We ran HSE06 on MgNi4Zr (No. 216) (remark: without LO-TO splitting) and found that its highest Γ-point phonon frequency is 355 1/cm. We ran HSE06 on CSnV2 (No. 166) and found that its atomic volume is 13.6 Å³/atom. We ran HSE06 on InLuNb2O8 (No. 8) and found that its calculated smallest valence-to-conduction band gap at the same k-point is 5.534 eV. When In3Zr4 (No. 191) is calculated with r2SCAN, the density of states within about 0.2 eV of the Fermi energy is 0.368 states/eV per atom, the isotropic shear modulus μ (Hill approximation) is 75.92 GPa, the E_VRH is 183.4 GPa, the second-order elastic constant C11 is 210.7 GPa, the second-order elastic constant C12 is 49.65 GPa and the second-order elastic constant C13 is 52.73 GPa.